Within r2SCAN, PaY2PO4 in R-3m is found to have a volume per atom of 15.4 Å³ per atom.

NiSmBC in P4/nmm was studied in r2SCAN, where its ρ equals 7.59 g/cm3, its signed distance to the hull of all other phases (positive above) equals -18 meV atom⁻¹ and its density of states at the Fermi level equals 0.19 per eV per atom.

Within r2SCAN, Ir2RbAs2(001) surface in I4/mmm (terminated at a different atomic plane) is found to have a surface energy σ of 0.51 J/m².

Within VASP (PBEsol), the 4H polytype of SiC containing 10^20 Al dopant atoms/cm³ after 1800 °C growth in a 10^−1 bar hydrogen ambient with anion share 1 followed by annealing at 1200 °C (remark: hydrogen from H2 or its compound with the anion, whichever gives it the lower chemical potential; in holes, at the solubility limit) is found to have a common logarithm of the doping limit per cubic centimetre of 20.32.

Hf2TlTe4 in P-3m1 was studied in r²SCAN+rVV10, where its barrier height for layer gliding equals 2.96 meV Å⁻² and its sliding energy barrier (higher value if there are two interlayer gaps) equals 2.96 meV Å⁻².

Within r2SCAN, scandium oxyfluoride in Fdd2 is found to have a net magnetization of 0.00 μB/atom.

Within r²SCAN+rVV10, AuAcH2 in Fm-3m is found to have a heat of formation of -0.53 eV atom⁻¹.

Within r²SCAN+rVV10, ThCuNTe in P4/nmm is found to have a calculated bandgap energy of 1.23 eV.

ULuO4 in P4/mmm was studied in r2SCAN, where its elongation of the Wulff shape equals 1.1, its equilibrium crystal shape (ECS) flatness equals 1, its Wulff area ratio A_{hkl}/A_total for the dominant form equals 76 %, its weighted surface energy of the Wulff shape equals 0.84 J/m², its E_form (5 nm NP) equals -3.644 eV atom⁻¹ and its degree of sphericity of the equilibrium crystal habit equals 0.87.

Pd7Y6 in R-3 was studied in r2SCAN, where its heat of formation equals -0.90 eV atom⁻¹.

Within r²SCAN+rVV10, calcium peroxide in I4/mmm is found to have a calculated Eg (direct) of 3.61 eV.

Ba2Ge(001) surface in Pnma was studied in RPBE, where its DFT-RPBE adsorption energy E_ads of N equals 0.02 eV.

niobium dioxide bromide(010) surface in Ama2 was studied in HSE06, with the vacuum from r²SCAN+rVV10, where its ionization energy (HSE06) equals 7.90 eV and its depth of the HSE06 conduction band edge below the vacuum level at the most stable surface equals 5.26 eV.

C15 Mo2Zr was studied in PBE, where its ρ equals 8.52 g/cm3, its signed distance to the hull of all other phases (positive above) equals -124 meV atom⁻¹, its cohesive energy Ec equals 6.41 eV atom⁻¹ and its density of states at the Fermi level equals 0.54 per eV per atom. Measurements on it find a density of 8605 kg/m³ (C15 Laves, polycrystal, X-ray density).

GaAs, doped with 10^19.3 cm⁻³ Zn, grown at 500 °C with anion share 1 was studied in VASP (PBEsol with hybrid band edges) (remark: in holes, at the solubility limit), where its common logarithm of the doping limit per cubic centimetre equals 19.15.

ZrGaS2(0001) surface in R-3m (terminated at a different atomic plane) was studied in r²SCAN+rVV10, where its surface energy σ equals 0.38 J/m².

Within r²SCAN+rVV10, Ca3La8N9H2 in C2/m is found to have a volume per atom of 17.9 Å³ per atom.

Within r2SCAN, LuSbO4 in P2/c is found to have a volume per atom of 12.4 Å³ per atom.

Within r²SCAN+rVV10, perovskite-type YRh3B in Pm-3m (remark: the magnetic order is undecided) is found to have a maximum magnetic moment on an individual atom of 0.18 μ_B, a net magnetization of 0.08 T, a magnitude of the spin polarization at the Fermi level of 4 % and an energy change from FM to the most stable non-FM ordering of 2 meV per magnetic atom.

AuZr2(103) surface in I4/mmm was studied in r²SCAN+rVV10 (remark: perhaps lowered by a distortion), where its surface energy σ equals 1.79 J/m².

CdLiKO2 in C2/m was studied in r2SCAN, where its heat of formation equals -1.49 eV atom⁻¹.

Within r2SCAN, Fe2ZrSi2 in I4/mmm is found to have a maximum magnetic moment on an individual atom of 2.56 μ_B, a net magnetization of 0.00 T, a magnitude of the spin polarization at the Fermi level of 0.0 % and an energy change from FM to the most stable non-FM ordering of -14 meV per magnetic atom.

MgGeTeO6 in P-31c was studied in r²SCAN+rVV10, where its bulk modulus B equals 144 GPa.

Within r2SCAN, TlMg in R-3m (spin-paired calculation) is found to have a ρ of 7.50 g/cm3, a cohesive energy Ec of 1.89 eV atom⁻¹ and a density of states at the Fermi level of 0.421 per eV per atom.